## Pb2ScSbO6 in C2/c
DFT-HSE06 results
theoretical bandgap: 3.9 eV

## InVF3 in Pm-3m
r2SCAN+U results
shear modulus: 29.3 GPa
Young's modulus: 78.2 GPa
Poisson's ratio ν: 0.34
density: 5.04 g/cm^3
bulk modulus (K): 79.3 GPa
elastic anisotropy (universal index): 1.6

## Sr2CuAgP2 in P-6m2, #187
DFT-r2SCAN results
energy above the convex hull: 30 meV per atom
cohesive energy: 3.75 eV/atom
density: 5.11 g/cm^3

## P5N5Br10 in P-1, #2
r2SCAN+rVV10 results
splitting of the top two valence bands: 0.00 eV

## Ba2Sr3In2 in C2/m, #12
DFT-r2SCAN results
local magnetic moment on In: -0.11 μB

## FeGeMoO6 in P42nm, #102
r2SCAN+U results
slope of E_g versus pressure: 3.5 meV/GPa
theoretical band gap volume deformation potential: -0.83 eV
theoretical volume deformation potential of the minimum direct band gap: -0.83 eV
d(log moment)/d(log volume): 0.19
bulk modulus (K): 239 GPa

## In12GeBi3 in P4/mmm, #123
DFT-r2SCAN results
N_5s(E_F) of In in states/(eV·In atom): 0.15
N_5p(E_F) of In in states/(eV·In atom): 0.27
N_4s(E_F) of Ge in states/(eV·Ge atom): 0.053
N_4p(E_F) of Ge in states/(eV·Ge atom): 0.68
N_6s(E_F) of Bi in states/(eV·Bi atom): 0.047
N_6p(E_F) of Bi in states/(eV·Bi atom): 0.57

## SnTa3Se6 in P63/mcm, #193
DFT-r2SCAN results
N(E_F): 0.30 per eV per atom

## Y4UAs5 in I4/m, #87
DFT-r2SCAN results
As 4p electron count per atom (filled states): 3.9
E_F-referenced center of mass of the occupied As 4p partial DOS: -2.71 eV

## CaSnO3 in Cmcm
DFT-r2SCAN results
conduction-band effective mass along a: 0.30 m_0
effective electron mass in the b direction: 0.37 m_0
electron effective mass along c: 0.42 m_0

## CuMnSbO6 in P42nm, #102
DFT-HSE06 results
theoretical bandgap: 1.8 eV

## K2Fe(SO4)F3 in Pbcn
r2SCAN+U results
K 3p electron count per atom (filled states): 6.0
occupied K 3p band center relative to the valence band maximum: -10.69 eV
Fe 3d electron count per atom (filled states): 5.5
occupied Fe 3d band center relative to the valence band maximum: -5.70 eV
S 3p electron count per atom (filled states): 1.2
occupied S 3p band center relative to the valence band maximum: -5.84 eV

## Na2CuNbS4 in P-42m
r2SCAN+rVV10 results
Cu 3d electron count per atom (filled states): 9.6
occupied Cu 3d band center relative to the valence band maximum: -1.67 eV
Nb 4d electron count per atom (filled states): 4.0
S 3p electron count per atom (filled states): 4.8
occupied S 3p band center relative to the valence band maximum: -2.31 eV

## SrPd2SbAs in I4/mmm, #139
DFT-r2SCAN results
EFG tensor eigenvalue V_zz for Sr: -0.03 ×10²¹ V/m²
EFG tensor eigenvalue V_zz for Sb: 11.3 ×10²¹ V/m²
antimony electric field gradient (EFG) asymmetry parameter: 0.00
magnitude of the Sb quadrupole coupling constant: 148 MHz
Sb NQR frequency ν_NQR (highest line): 44.3 MHz
EFG tensor eigenvalue V_zz for As: -11.3 ×10²¹ V/m²

## Sr4Rh2CuZn in P-6m2
r2SCAN+rVV10 results
ρ × λ (worst axis): 38.6 ×10⁻¹⁶ Ω m²

## HgBeS2 in I-42d, #122
GW (G0W0@r2SCAN) results
theoretical bandgap: 2.8 eV

## NiMn2Te4 in C2/m, #12
DFT-r2SCAN results
Bader partial charge averaged over Ni sites: 0.32 e
Bader partial charge averaged over Mn sites: 0.92 e
Bader partial charge averaged over Te sites: -0.54 e

## Y6SbP3S2 in C2/m, #12
DFT-r2SCAN results
stiffness coefficient c44: 84.3 GPa
stiffness coefficient c55: 50.8 GPa
stiffness coefficient c66: 45.7 GPa
stiffness coefficient c15: 19.3 GPa
stiffness coefficient c25: -8.9 GPa
stiffness coefficient c35: -7.2 GPa

## LiMn3F7 in Cmcm, #63
r2SCAN+U results
hole effective mass along [001]: 4.4 m_0

## Ba2Zn4Ga in P21/m, #11
DFT-r2SCAN results
stiffness coefficient c46: -7.4 GPa

## Mn6FeRu in Cmmm, #65
DFT-r2SCAN results
theoretical bandgap: 0.0 eV

## Li3CeSb2 in P-3m1, #164
DFT-r2SCAN results
slope of E_g versus pressure: -89.5 meV/GPa
theoretical band gap volume deformation potential: 3.87 eV
theoretical volume deformation potential of the minimum direct band gap: 3.82 eV
d(log moment)/d(log volume): 0.17
bulk modulus (K): 43.2 GPa

## BaAu3Ga in I4mm, #107
DFT-r2SCAN results
ratio of absorption cross-section to particle volume for a small sphere suspended in water at wavelengths of 400 to 700 nm: 23 μm²/μm³
ratio of absorption cross-section to particle volume for a small sphere suspended in water at wavelengths of 700 to 1350 nm: 6.6 μm²/μm³

## RbIrF5 in C2/c, #15
DFT-r2SCAN results
magnetization M: 0.0 μB/atom